Simulation summary

When SrAl₂Si₂ in P-3m1, No. 164 is calculated with AM05, the N(E) within ~0.2 eV of EF is 0.146 states/eV per atom.